Relaxed structures from a DFT study of these cases:
- Mo(CO)6 adsorbed on a full inhibitor layer of 1-octanethiol (bound by OctSH → C8H17S* + ½ H2; 6.1 per nm²) on bare W(110)
- the reaction [C8H17S]* + Mo(CO)6 → [C8H17S]Mo(CO)5* + CO at a full inhibitor layer of 1-octanethiol (bound by OctSH → C8H17S* + ½ H2; 6.1 per nm²) on bare W(110)
- the reaction Mo(CO)6 → Mo(CO)5* + CO* at a full inhibitor layer of 1-octanethiol (bound by OctSH → C8H17S* + ½ H2; 6.1 per nm²) on bare W(110)
- Mo(CO)6 adsorbed on a full inhibitor layer of 1-octanethiol (bound by OctSH → C8H17S* + ½ H2; 6.1 per nm²), less one molecule per cell, on bare W(110)
- the reaction Mo(CO)6 → Mo(CO)5* + CO* at a full inhibitor layer of 1-octanethiol (bound by OctSH → C8H17S* + ½ H2; 6.1 per nm²), less one molecule per cell, on bare W(110)
- the reaction [C8H17S]* + Mo(CO)6 → [C8H17S]Mo(CO)5* + CO at a full inhibitor layer of 1-octanethiol (bound by OctSH → C8H17S* + ½ H2; 6.1 per nm²), less one molecule per cell, on bare W(110)

They can include metastable forms and reference structures, such as a clean host or a free molecule. Learned potentials proposed many of the starting structures, and made any amorphous part.

A slab (C78H153MoO6S9W84), relaxed in r2SCAN+rVV10 with the first 42 atoms held:
331
Lattice="12.9382 0 0 -5.9863 11.47 0 0 0 37.5" pbc="T T F"
W 3.862 0.273 6
W 11.586 0.819 6
W 6.373 1.365 6
W 1.159 1.912 6
W 8.883 2.458 6
W 3.669 3.004 6
W -1.545 3.55 6
W 6.179 4.096 6
W 0.965 4.643 6
W 8.69 5.189 6
W 3.476 5.735 6
W -1.738 6.281 6
W 5.986 6.827 6
W 0.772 7.374 6
W 8.497 7.92 6
W 3.283 8.466 6
W -1.931 9.012 6
W 5.793 9.558 6
W 0.579 10.104 6
W -4.635 10.651 6
W 3.09 11.197 6
W 0 0 8.235
W 7.724 0.546 8.235
W 2.51 1.092 8.235
W 10.235 1.639 8.235
W 5.021 2.185 8.235
W -0.193 2.731 8.235
W 7.531 3.277 8.235
W 2.317 3.823 8.235
W 10.042 4.37 8.235
W 4.828 4.916 8.235
W -0.386 5.462 8.235
W 7.338 6.008 8.235
W 2.124 6.554 8.235
W -3.09 7.101 8.235
W 4.635 7.647 8.235
W -0.579 8.193 8.235
W 7.145 8.739 8.235
W 1.931 9.285 8.235
W -3.283 9.832 8.235
W 4.441 10.378 8.235
W -0.772 10.924 8.235
W 3.858 0.271 10.476
W 11.588 0.822 10.472
W 6.373 1.36 10.477
W 1.158 1.919 10.463
W 8.878 2.467 10.466
W 3.68 3.004 10.464
W -1.539 3.553 10.464
W 6.176 4.095 10.476
W 0.968 4.646 10.472
W 8.69 5.184 10.477
W 3.475 5.742 10.463
W -1.744 6.29 10.465
W 5.997 6.827 10.464
W 0.778 7.376 10.464
W 8.493 7.918 10.476
W 3.285 8.469 10.472
W -1.931 9.007 10.478
W 5.792 9.565 10.463
W 0.574 10.113 10.466
W -4.624 10.651 10.465
W 3.095 11.199 10.464
W -0.005 0.012 12.642
W 10.249 1.637 12.643
W -0.189 2.736 12.642
W 2.312 3.835 12.641
W -0.373 5.46 12.642
W 2.128 6.559 12.643
W 4.629 7.658 12.642
W 1.945 9.283 12.643
W 4.445 10.382 12.642
W 7.736 0.549 12.669
W 2.51 1.104 12.669
W 5.019 2.196 12.664
W 7.54 3.283 12.675
W 10.054 4.373 12.668
W 4.828 4.928 12.668
W 7.337 6.02 12.665
W -3.08 7.107 12.676
W -0.568 8.195 12.669
W 7.145 8.751 12.669
W -3.284 9.843 12.665
W -0.763 10.93 12.676
S 11.32 0.374 14.479
S 0.702 4.205 14.478
S 3.019 8.026 14.48
S 6.359 0.381 14.67
S 5.344 3.622 14.654
S 8.676 4.206 14.667
S 7.661 7.445 14.657
S -1.945 8.028 14.67
S -2.961 11.269 14.657
H 9.383 2.114 15.712
H 3.181 3.262 15.725
H -1.24 5.936 15.717
H 5.498 7.085 15.732
H 1.079 9.758 15.715
H -5.123 10.907 15.729
H 0.572 2.294 15.949
H 4.337 1.948 16.02
H 7.677 2.502 16.001
C 8.691 2.91 15.997
C 4.212 3.034 16.004
H -0.94 3.237 15.958
C 0.15 3.301 16.028
H 6.654 5.77 16.023
H 2.89 6.118 15.954
H -2.946 6.325 16.004
C -1.931 6.732 16.001
C 6.53 6.857 16.01
H 1.379 7.063 15.966
C 2.469 7.125 16.034
H -3.967 9.593 16.022
H 5.207 9.937 15.952
H -0.628 10.146 16.003
C 0.387 10.554 16
C -4.092 10.68 16.009
H 3.695 10.88 15.964
C 4.786 10.944 16.032
C 11.238 0.206 17.277
H 12.33 0.3 17.26
H 10.847 1.229 17.27
C 9.026 3.576 17.319
C 4.652 3.662 17.315
H 5.75 3.691 17.343
C 0.614 4.033 17.274
H 1.706 4.128 17.258
H 0.222 5.056 17.266
C -1.597 7.397 17.325
C 6.972 7.483 17.321
H 8.069 7.509 17.348
C 2.936 7.857 17.279
H 4.028 7.951 17.262
H 2.544 8.88 17.273
C 0.721 11.218 17.324
C -3.652 11.306 17.321
H -2.555 11.336 17.348
H 6.212 0.727 17.363
H 2.011 0.884 17.362
H 10.102 3.789 17.37
H 8.531 4.555 17.357
H 4.33 4.711 17.355
H -0.522 7.609 17.377
H -2.092 8.377 17.362
H 6.652 8.531 17.362
H 1.796 11.431 17.376
H 9.033 1.769 18.515
H 4.537 1.881 18.513
H 7.505 2.617 18.498
H 3.067 2.827 18.534
C 8.591 2.772 18.539
C 4.16 2.912 18.548
H -1.593 5.589 18.52
H 6.853 5.701 18.519
H -3.121 6.438 18.502
C -2.034 6.592 18.544
H 5.386 6.65 18.54
H 0.726 9.409 18.519
H -3.766 9.524 18.519
H -0.802 10.26 18.504
C 0.285 10.413 18.544
H -5.237 10.467 18.538
H 0.573 2.302 18.559
H -0.913 3.223 18.562
C 0.18 3.327 18.555
H 2.896 6.126 18.564
C 6.479 6.733 18.554
H 1.41 7.045 18.567
C 2.502 7.15 18.561
H 5.211 9.944 18.561
C -4.144 10.554 18.553
H 3.726 10.866 18.566
C 4.819 10.969 18.558
C 11.253 0.218 19.826
H 12.346 0.32 19.823
H 6.234 0.655 19.842
H 10.86 1.242 19.825
C 8.961 3.465 19.842
C 4.609 3.576 19.842
H 5.701 3.693 19.828
C 0.627 4.047 19.822
H 1.719 4.153 19.818
H 8.548 4.483 19.839
H 0.231 5.071 19.822
C -1.665 7.284 19.849
C 6.927 7.396 19.849
H 8.02 7.508 19.838
C 2.948 7.869 19.829
H 4.04 7.973 19.828
H -2.08 8.301 19.848
H 2.553 8.892 19.829
C 0.657 11.106 19.847
C -3.699 11.22 19.848
H -2.607 11.338 19.837
H 1.885 0.771 19.887
H 10.051 3.593 19.888
H 4.207 4.598 19.883
H -0.575 7.415 19.894
H 6.53 8.419 19.889
H 1.747 11.231 19.891
H 8.876 1.705 21.08
H 4.63 1.811 21.071
H 0.586 2.307 21.086
H 7.394 2.633 21.063
H 3.11 2.674 21.098
C 8.488 2.732 21.088
C 4.198 2.82 21.096
H -0.901 3.225 21.096
C 0.192 3.332 21.094
H -1.744 5.523 21.087
H 6.938 5.632 21.083
H 2.904 6.13 21.096
H -3.228 6.447 21.073
C -2.135 6.548 21.096
H 5.421 6.5 21.101
C 6.509 6.643 21.104
H 1.414 7.042 21.092
C 2.507 7.154 21.1
H 0.569 9.353 21.098
H -3.678 9.458 21.086
H 5.22 9.949 21.094
H -5.201 10.317 21.101
H -0.911 10.285 21.075
C 0.183 10.38 21.098
C -4.113 10.466 21.104
H 3.734 10.869 21.096
C 4.827 10.975 21.098
C 11.249 0.206 22.377
H 12.342 0.307 22.387
H 6.222 0.646 22.367
H 1.847 0.711 22.401
H 10.858 1.232 22.385
C 8.907 3.421 22.379
C 4.618 3.519 22.381
H 10.001 3.521 22.398
H 5.705 3.673 22.375
C 0.632 4.028 22.374
H 1.723 4.144 22.372
H 8.521 4.448 22.387
H 4.181 4.527 22.406
H 0.227 5.048 22.398
C -1.715 7.24 22.385
H -0.621 7.341 22.402
C 6.924 7.344 22.39
H 8.012 7.488 22.394
C 2.931 7.853 22.384
H 4.023 7.961 22.401
H -2.102 8.268 22.391
H 6.495 8.355 22.407
H 2.532 8.875 22.396
C 0.607 11.083 22.38
C -3.702 11.174 22.387
H 1.702 11.168 22.402
H -2.615 11.329 22.388
H 8.832 1.668 23.616
H 4.648 1.754 23.603
H 0.598 2.255 23.582
H 3.131 2.616 23.642
H 7.354 2.594 23.612
C 8.445 2.693 23.633
C 4.218 2.762 23.639
H -0.886 3.173 23.637
C 0.206 3.278 23.63
H -1.789 5.493 23.637
H 6.931 5.587 23.627
H 2.875 6.093 23.614
H -3.266 6.423 23.629
C -2.174 6.52 23.645
H 5.418 6.455 23.64
C 6.505 6.596 23.649
H 1.384 7.001 23.609
C 2.475 7.114 23.636
H -3.677 9.422 23.631
H 5.198 9.925 23.62
H -5.197 10.279 23.646
H -0.962 10.299 23.621
H 3.717 10.848 23.62
C 4.809 10.95 23.638
H 0.512 9.365 23.67
C -4.111 10.429 23.651
C 0.13 10.393 23.65
C 11.227 0.172 24.923
H 6.144 0.675 24.932
C 8.881 3.386 24.916
C 4.65 3.461 24.921
C 0.67 3.939 24.919
H 1.757 4.053 24.933
C -1.735 7.225 24.92
C 6.924 7.302 24.932
C 2.887 7.798 24.932
C -3.694 11.145 24.929
C 0.552 11.125 24.917
H 12.316 0.245 24.982
H 1.85 0.674 24.984
H 10.827 1.188 24.976
H 9.968 3.486 24.959
H 5.737 3.579 24.958
H 8.463 4.395 24.985
H 4.213 4.461 24.992
H 0.233 4.935 25.034
H -0.645 7.293 24.975
H 8.01 7.412 24.985
H 3.974 7.898 24.995
H -2.122 8.247 24.963
H 6.494 8.306 24.987
H 2.459 8.801 25.004
H 1.641 11.201 24.983
H -2.608 11.27 24.975
H 8.565 2.833 25.803
H 4.344 2.904 25.808
H 0.388 3.346 25.792
H -2.086 6.7 25.811
H 6.6 6.752 25.818
H 2.556 7.23 25.804
H -4.005 10.594 25.819
H 0.198 10.616 25.814
H 4.894 11.102 25.806
O -1.908 4.342 27.351
O 0.147 8.479 27.413
O 2.713 4.718 27.523
C -1.131 4.88 27.992
C 0.17 7.522 28.036
C 1.812 5.108 28.105
Mo 0.23 5.831 29.202
C -1.328 6.568 30.316
C 0.304 4.159 30.392
C 1.557 6.77 30.458
O -2.194 6.982 30.934
O 0.347 3.23 31.053
O 2.29 7.292 31.16

A slab (C78H153MoO6S9W84), relaxed in r2SCAN+rVV10 with the first 42 atoms held:
331
Lattice="12.9382 0 0 -5.9863 11.47 0 0 0 37.5" pbc="T T F"
W 3.862 0.273 6
W 11.586 0.819 6
W 6.373 1.365 6
W 1.159 1.912 6
W 8.883 2.458 6
W 3.669 3.004 6
W -1.545 3.55 6
W 6.179 4.096 6
W 0.965 4.643 6
W 8.69 5.189 6
W 3.476 5.735 6
W -1.738 6.281 6
W 5.986 6.827 6
W 0.772 7.374 6
W 8.497 7.92 6
W 3.283 8.466 6
W -1.931 9.012 6
W 5.793 9.558 6
W 0.579 10.104 6
W -4.635 10.651 6
W 3.09 11.197 6
W 0 0 8.235
W 7.724 0.546 8.235
W 2.51 1.092 8.235
W 10.235 1.639 8.235
W 5.021 2.185 8.235
W -0.193 2.731 8.235
W 7.531 3.277 8.235
W 2.317 3.823 8.235
W 10.042 4.37 8.235
W 4.828 4.916 8.235
W -0.386 5.462 8.235
W 7.338 6.008 8.235
W 2.124 6.554 8.235
W -3.09 7.101 8.235
W 4.635 7.647 8.235
W -0.579 8.193 8.235
W 7.145 8.739 8.235
W 1.931 9.285 8.235
W -3.283 9.832 8.235
W 4.441 10.378 8.235
W -0.772 10.924 8.235
W 3.858 0.271 10.476
W 11.589 0.823 10.472
W 6.373 1.361 10.477
W 1.158 1.919 10.463
W 8.877 2.467 10.466
W 3.68 3.004 10.465
W -1.539 3.553 10.464
W 6.175 4.095 10.476
W 0.968 4.646 10.472
W 8.691 5.184 10.478
W 3.475 5.742 10.463
W -1.744 6.29 10.466
W 5.997 6.827 10.465
W 0.778 7.376 10.464
W 8.493 7.918 10.476
W 3.285 8.469 10.472
W -1.93 9.007 10.478
W 5.793 9.565 10.463
W 0.574 10.114 10.466
W -4.624 10.65 10.465
W 3.096 11.2 10.464
W -0.005 0.012 12.641
W 10.248 1.638 12.642
W -0.189 2.736 12.641
W 2.312 3.835 12.642
W -0.373 5.461 12.642
W 2.128 6.559 12.641
W 4.629 7.658 12.642
W 1.945 9.284 12.643
W 4.445 10.383 12.641
W 7.736 0.549 12.669
W 2.51 1.104 12.669
W 5.02 2.197 12.666
W 7.542 3.283 12.674
W 10.053 4.373 12.67
W 4.828 4.928 12.668
W 7.337 6.02 12.667
W -3.079 7.106 12.674
W -0.568 8.196 12.67
W 7.145 8.751 12.669
W -3.284 9.844 12.667
W -0.762 10.929 12.673
S 11.322 0.38 14.476
S 0.7 4.202 14.478
S 3.016 8.023 14.478
S 6.357 0.383 14.669
S 5.344 3.626 14.656
S 8.675 4.206 14.671
S 7.661 7.45 14.657
S -1.946 8.029 14.671
S -2.961 11.273 14.658
H 9.383 2.117 15.72
H 3.182 3.275 15.732
H -1.237 5.94 15.721
H 5.5 7.1 15.735
H 1.079 9.763 15.717
H -5.122 10.923 15.738
H 0.562 2.287 15.941
H -0.948 3.233 15.949
H 2.878 6.108 15.942
H 1.367 7.055 15.949
H 5.198 9.934 15.939
H 3.687 10.879 15.945
H 4.341 1.967 16.042
H 7.671 2.492 15.991
C 8.682 2.907 16
C 4.215 3.053 16.013
C 0.142 3.295 16.023
H 6.657 5.791 16.043
H -2.95 6.314 15.992
C -1.938 6.73 16.001
C 6.532 6.877 16.016
C 2.458 7.116 16.023
H -3.964 9.614 16.046
H -0.633 10.138 15.989
C 0.379 10.553 15.997
C -4.09 10.7 16.018
C 4.777 10.941 16.019
C 11.223 0.2 17.268
H 12.315 0.291 17.258
H 2.015 0.925 17.347
H 10.834 1.224 17.26
C 8.998 3.57 17.329
C 4.656 3.7 17.315
H 5.753 3.735 17.338
C 0.604 4.021 17.272
H 1.696 4.112 17.262
H 4.329 4.747 17.342
H 0.217 5.047 17.265
C -1.623 7.393 17.33
C 6.975 7.523 17.317
H 8.072 7.555 17.34
C 2.919 7.843 17.273
H 4.011 7.934 17.262
H 6.65 8.571 17.345
H 2.531 8.868 17.265
C 0.695 11.216 17.326
C -3.647 11.347 17.32
H -2.55 11.379 17.343
H 6.175 0.719 17.365
H 10.07 3.795 17.39
H 8.492 4.544 17.367
H -0.552 7.62 17.391
H -2.132 8.366 17.368
H 1.767 11.441 17.387
H 9.018 1.758 18.518
H 4.559 1.936 18.539
H 7.479 2.586 18.492
C 8.562 2.755 18.543
C 0.16 3.315 18.55
H -1.599 5.581 18.519
H 6.875 5.76 18.542
H -3.14 6.406 18.494
C -2.057 6.577 18.544
H 0.717 9.403 18.515
H -3.747 9.584 18.547
H 5.182 9.937 18.55
H -0.824 10.23 18.489
C 0.26 10.4 18.539
H 3.7 10.865 18.547
C 4.794 10.964 18.545
H 0.547 2.288 18.553
H 3.082 2.869 18.552
C 4.174 2.964 18.56
H -0.934 3.219 18.553
H 2.864 6.11 18.554
H 5.399 6.696 18.555
C 6.492 6.788 18.563
H 1.383 7.039 18.554
C 2.476 7.137 18.551
H -5.223 10.52 18.558
C -4.13 10.613 18.567
C 11.225 0.209 19.815
H 12.318 0.306 19.819
H 6.167 0.634 19.847
H 10.838 1.236 19.813
C 4.622 3.651 19.843
H 5.712 3.783 19.822
C 0.608 4.029 19.82
H 1.701 4.123 19.822
H 0.223 5.057 19.818
C 6.94 7.475 19.846
H 8.031 7.604 19.825
C 2.924 7.853 19.82
H 4.017 7.95 19.821
H 2.537 8.88 19.818
C 0.61 11.093 19.849
C -3.682 11.301 19.85
H -2.591 11.43 19.828
H 1.891 0.848 19.879
C 8.913 3.447 19.853
H 10.001 3.593 19.905
H 8.484 4.458 19.851
H 4.206 4.667 19.875
C -1.706 7.27 19.854
H -0.619 7.418 19.905
H -2.137 8.28 19.852
H 6.527 8.492 19.877
H 1.697 11.239 19.901
H 8.851 1.682 21.086
H 4.68 1.903 21.098
H 0.532 2.287 21.081
H 7.354 2.585 21.064
H 3.144 2.736 21.115
C 8.445 2.702 21.095
C 4.228 2.904 21.11
H -0.939 3.229 21.085
C 0.156 3.319 21.088
H -1.764 5.506 21.089
H 6.991 5.727 21.101
H 2.857 6.114 21.087
H -3.263 6.406 21.067
C -2.172 6.525 21.097
H 5.458 6.565 21.118
C 6.543 6.73 21.113
H 1.382 7.049 21.088
C 2.476 7.143 21.091
H 0.549 9.328 21.083
H -3.629 9.556 21.109
H 5.166 9.937 21.074
H -0.949 10.23 21.06
C 0.142 10.348 21.091
H -5.164 10.393 21.124
C -4.078 10.558 21.118
H 3.692 10.874 21.076
C 4.786 10.967 21.082
C 11.211 0.184 22.367
H 12.306 0.27 22.381
H 6.125 0.592 22.392
H 1.862 0.815 22.401
H 10.835 1.215 22.381
C 8.846 3.395 22.39
H 9.938 3.515 22.413
C 4.636 3.63 22.384
H 5.72 3.807 22.376
C 0.6 4.008 22.37
H 1.695 4.087 22.385
H 8.442 4.416 22.398
H 4.177 4.627 22.397
H 0.23 5.042 22.379
C -1.77 7.22 22.39
H -0.678 7.342 22.412
C 6.952 7.453 22.388
H 8.037 7.623 22.383
C 2.918 7.84 22.37
H 4.012 7.929 22.38
H -2.176 8.24 22.397
H 6.499 8.454 22.399
H 2.539 8.871 22.376
C 0.545 11.042 22.384
H 1.636 11.163 22.406
C -3.669 11.286 22.392
H -2.585 11.457 22.385
H 8.803 1.641 23.629
H 4.718 1.889 23.641
H 0.476 2.251 23.603
H 7.304 2.538 23.618
C 8.394 2.658 23.643
H -0.97 3.227 23.612
C 0.125 3.289 23.626
H -1.81 5.469 23.632
H 7.015 5.711 23.642
H 2.828 6.092 23.618
H -3.31 6.364 23.622
C -2.22 6.485 23.645
H 1.361 7.037 23.612
C 2.454 7.123 23.631
H 0.503 9.29 23.624
H 5.118 9.889 23.585
H -0.995 10.187 23.617
C 0.095 10.307 23.639
H 3.662 10.85 23.6
C 4.756 10.924 23.617
H 3.171 2.698 23.65
C 4.252 2.882 23.654
H 5.477 6.535 23.653
C 6.559 6.708 23.657
H -3.601 9.547 23.652
H -5.141 10.368 23.662
C -4.059 10.544 23.664
C 11.197 0.116 24.908
C 8.807 3.359 24.93
C 4.648 3.619 24.925
C 0.588 3.96 24.911
C -1.806 7.189 24.931
C 6.961 7.438 24.931
C 2.893 7.814 24.914
C 0.512 11.009 24.924
C -3.654 11.277 24.936
H 12.287 0.163 24.963
H 6.06 0.539 24.989
H 1.865 0.796 24.987
H 10.825 1.142 24.98
H 9.893 3.472 24.985
H 5.729 3.779 24.968
H 1.679 3.975 24.975
H 8.375 4.363 24.99
H 4.17 4.601 24.98
H 0.246 4.997 24.962
H -0.719 7.304 24.984
H 8.044 7.586 24.975
H 3.984 7.869 24.977
H -2.238 8.193 24.989
H 6.496 8.427 24.982
H 2.513 8.838 24.957
H 1.598 11.128 24.972
H -2.571 11.426 24.977
H 8.484 2.803 25.812
H 4.36 3.058 25.817
H 0.206 3.44 25.793
H -2.127 6.635 25.815
H 6.663 6.883 25.823
H 2.535 7.285 25.798
H 0.196 10.453 25.809
H -3.949 10.723 25.83
H 4.859 11.043 25.788
O 2.573 5.005 27.444
O 4.513 0.787 27.501
O -0.042 1.199 27.47
C 3.733 1.36 28.106
C 0.82 1.625 28.085
C 2.493 4.045 28.058
Mo 2.347 2.369 29.239
C 3.861 3.105 30.417
C 0.967 3.345 30.405
C 2.195 0.727 30.463
O 0.196 3.887 31.048
O 4.703 3.51 31.071
O -3.877 11.29 31.151

A slab (C70H136MoO6S8W84), relaxed in r2SCAN+rVV10 with the first 42 atoms held:
305
Lattice="12.9382 0 0 -5.9863 11.47 0 0 0 37.5" pbc="T T F"
W 3.862 0.273 6
W 11.586 0.819 6
W 6.373 1.365 6
W 1.159 1.912 6
W 8.883 2.458 6
W 3.669 3.004 6
W -1.545 3.55 6
W 6.179 4.096 6
W 0.965 4.643 6
W 8.69 5.189 6
W 3.476 5.735 6
W -1.738 6.281 6
W 5.986 6.827 6
W 0.772 7.374 6
W 8.497 7.92 6
W 3.283 8.466 6
W -1.931 9.012 6
W 5.793 9.558 6
W 0.579 10.104 6
W -4.635 10.651 6
W 3.09 11.197 6
W 0 0 8.235
W 7.724 0.546 8.235
W 2.51 1.092 8.235
W 10.235 1.639 8.235
W 5.021 2.185 8.235
W -0.193 2.731 8.235
W 7.531 3.277 8.235
W 2.317 3.823 8.235
W 10.042 4.37 8.235
W 4.828 4.916 8.235
W -0.386 5.462 8.235
W 7.338 6.008 8.235
W 2.124 6.554 8.235
W -3.09 7.101 8.235
W 4.635 7.647 8.235
W -0.579 8.193 8.235
W 7.145 8.739 8.235
W 1.931 9.285 8.235
W -3.283 9.832 8.235
W 4.441 10.378 8.235
W -0.772 10.924 8.235
W 11.594 0.809 10.45
W 1.151 1.923 10.449
W 6.167 4.096 10.448
W 3.866 0.276 10.465
W 6.382 1.37 10.495
W 8.887 2.465 10.482
W 3.678 3.001 10.453
W -1.559 3.54 10.491
W 0.967 4.649 10.468
W 8.692 5.183 10.496
W 3.471 5.746 10.455
W -1.733 6.293 10.474
W 5.991 6.829 10.454
W 0.782 7.378 10.472
W 8.496 7.917 10.482
W 3.285 8.47 10.471
W -1.929 8.997 10.498
W 5.788 9.564 10.463
W 0.574 10.107 10.457
W -4.618 10.65 10.459
W 3.088 11.206 10.496
W 0.014 0.017 12.634
W 7.684 0.481 12.618
W -0.183 2.73 12.62
W 2.339 3.829 12.635
W 10.088 4.451 12.639
W 4.824 4.933 12.638
W 7.323 6.001 12.612
W 2.136 6.555 12.634
W 4.634 7.653 12.648
W -3.298 9.863 12.626
W 2.516 1.11 12.65
W 5.026 2.174 12.652
W -0.347 5.459 12.66
W -0.555 8.181 12.672
W 7.146 8.76 12.65
W 1.942 9.3 12.683
W 4.434 10.385 12.652
W -0.766 10.949 12.677
W 10.265 1.635 12.756
W 7.506 3.303 12.753
W -3.092 7.131 12.802
S 9.2 2.991 14.439
S 11.417 0.225 14.516
S 5.708 3.657 14.511
S 0.759 4.114 14.476
S 7.911 7.389 14.508
S 3.034 7.988 14.485
S -2.54 11.337 14.501
S -1.773 7.979 14.745
H 0.691 2.063 15.748
H -0.883 5.902 15.695
H 3.911 2.753 15.824
H 2.951 5.979 15.818
H 5.369 9.658 15.807
H 6.082 6.631 15.87
H 1.418 6.885 15.907
H -4.47 11.012 15.868
C 4.983 2.829 16.028
H -0.775 3.044 16.001
C 0.319 3.068 15.97
H -2.611 6.119 15.996
C -1.64 6.625 16.006
C 7.163 6.655 16.043
C 2.506 6.967 15.973
H -3.367 9.615 15.994
H 3.857 10.571 15.983
C 4.948 10.65 16
C -3.432 10.704 16.026
H 9.206 1.29 16.102
H 5.402 1.819 16.065
H 7.669 2.174 16.067
C 8.754 2.283 16.105
H 7.531 5.626 16.09
H 2.013 3.675 17.143
C 0.919 3.658 17.23
H 4.834 4.633 17.184
H 4.053 7.771 17.225
H 7.171 8.486 17.17
H 6.568 11.299 17.248
H 3.053 0.893 17.296
H 11.143 0.86 17.324
C 9.201 3.1 17.295
H 10.289 3.233 17.279
C 5.302 3.644 17.267
H 6.382 3.827 17.315
H 8.768 4.106 17.252
H 0.608 4.705 17.323
C 7.562 7.464 17.261
C 2.966 7.622 17.261
H 8.655 7.561 17.287
H 2.52 8.621 17.338
H -1.738 11.075 17.283
C -2.818 11.273 17.287
C 5.472 11.28 17.275
C -1.353 7.253 17.359
H -0.301 7.558 17.413
H -1.93 8.183 17.45
H 0.895 1.867 18.44
H 3.071 5.816 18.441
H -0.588 2.797 18.504
H 3.768 2.823 18.542
C 0.507 2.893 18.485
H -1.175 5.396 18.464
H -2.773 6.109 18.499
C -1.703 6.355 18.539
H 1.523 6.628 18.519
C 2.605 6.808 18.502
H 5.333 9.51 18.502
H 3.899 10.512 18.531
C 4.996 10.554 18.529
H -4.518 10.826 18.543
H 9.191 1.383 18.593
H 5.281 1.948 18.595
H 7.686 2.275 18.585
C 8.776 2.399 18.584
C 4.856 2.96 18.554
H 7.448 5.793 18.607
H 5.987 6.754 18.555
C 7.082 6.828 18.559
H -3.278 9.594 18.556
C -3.43 10.68 18.553
H 11.154 0.799 19.818
H 2.926 0.89 19.843
C 0.965 3.565 19.774
H 2.059 3.658 19.774
C 5.261 3.729 19.805
H 6.347 3.885 19.8
H 0.583 4.593 19.8
H 4.819 4.734 19.778
C 3.022 7.495 19.798
C 7.544 7.573 19.804
H 4.108 7.662 19.786
H 8.639 7.656 19.791
H 2.569 8.494 19.838
H 7.167 8.604 19.782
H -1.755 11.192 19.804
C 5.482 11.217 19.811
H 6.579 11.238 19.817
C -2.849 11.282 19.826
C 9.202 3.122 19.853
H 10.293 3.246 19.857
H 8.788 4.139 19.855
C -1.383 7.017 19.873
H -0.304 7.205 19.935
H -1.858 8.007 19.904
H 0.917 1.807 21.021
H -0.579 2.714 21.006
C 0.514 2.829 21.029
H -1.393 5.202 21.031
H 3.09 5.72 21.021
H -2.917 6.061 21.039
H 9.17 1.369 21.099
H 5.285 2.017 21.109
H 7.673 2.278 21.109
C 8.765 2.389 21.115
H 3.77 2.885 21.106
C 4.858 3.028 21.095
H 7.487 5.861 21.1
C -1.829 6.208 21.08
H 1.56 6.563 21.074
C 2.645 6.723 21.056
H 6.011 6.797 21.098
C 7.105 6.891 21.092
H 5.298 9.48 21.07
H -3.116 9.581 21.12
H 3.886 10.512 21.074
C 4.984 10.532 21.076
C -3.381 10.646 21.103
H -4.479 10.676 21.096
C 0.916 3.525 22.322
H 0.511 4.545 22.33
H 4.863 4.79 22.334
C 3.074 7.424 22.339
H 4.163 7.563 22.328
H 6.578 11.227 22.341
H 11.148 0.78 22.361
H 2.828 0.911 22.351
C 9.198 3.085 22.396
H 10.29 3.195 22.396
H 2.006 3.642 22.352
C 5.279 3.774 22.353
H 6.369 3.904 22.356
H 8.799 4.108 22.407
C -1.456 6.855 22.405
C 7.559 7.602 22.359
H 8.652 7.695 22.356
H -1.871 7.872 22.448
H 2.646 8.434 22.365
H 7.174 8.63 22.363
C 5.48 11.2 22.35
C -2.87 11.321 22.368
H -1.772 11.311 22.374
H -0.367 6.98 22.458
H 0.846 1.763 23.549
H -0.641 2.675 23.532
H 9.156 1.336 23.642
C 0.45 2.785 23.569
H 3.759 2.939 23.617
C 4.846 3.075 23.635
H -1.54 5.041 23.553
H 3.055 5.648 23.555
H 7.508 5.861 23.615
H -3.026 5.961 23.566
C -1.936 6.061 23.611
H 1.585 6.587 23.644
C 2.677 6.676 23.606
H 6.022 6.773 23.606
C 7.112 6.884 23.625
H 5.317 9.461 23.601
H 3.911 10.496 23.641
C 5.008 10.513 23.624
H -4.482 10.61 23.598
H 5.267 2.062 23.654
H 7.67 2.26 23.661
C 8.762 2.359 23.661
H -3.027 9.65 23.715
C -3.389 10.684 23.65
O 0.277 9.633 24.266
H 2.625 1.011 24.866
C 9.216 3.061 24.934
C 0.851 3.473 24.866
H 1.937 3.57 24.945
C 5.247 3.827 24.897
H 0.431 4.48 24.924
H 4.829 4.837 24.901
C -1.532 6.696 24.931
C 3.183 7.347 24.876
H 4.274 7.413 24.882
C 7.539 7.588 24.905
C 5.536 11.179 24.887
H 6.629 11.206 24.888
C -2.988 11.454 24.9
H 4.087 0.041 24.991
H 11.173 0.742 24.962
H 10.306 3.141 24.973
H 6.333 3.923 24.968
H 8.815 4.078 24.987
H -0.444 6.769 25.007
H -1.934 7.709 25.009
H 8.627 7.674 24.962
H 2.8 8.368 24.959
H 7.129 8.6 24.955
C 0.239 9.597 25.409
H 0.503 2.917 25.74
H 8.889 2.528 25.829
H 4.899 3.317 25.796
H -1.891 6.124 25.79
H 2.88 6.796 25.769
H 7.203 7.048 25.793
H 5.215 10.652 25.787
H -3.381 10.989 25.805
C 5.746 0.12 27.446
O 5.504 1.236 27.445
C 0.603 7.57 27.526
O -2.923 8.858 27.482
C -1.814 9.13 27.46
Mo 0.191 9.582 27.464
C 2.203 9.989 27.514
O 0.823 6.451 27.589
O 3.325 10.199 27.561
C 0.152 9.613 29.518
O 0.135 9.634 30.659
